{"formula": "CoNiAl12", "sg": "#2", "xc": "vdW-DF3-opt2", "remark": "doubtful: it includes the strain energy of another functional's geometry", "excess enthalpy over a mechanical mixture of C2/m NiAl6 and C2/m CoAl6 [meV/atom]": -0.915}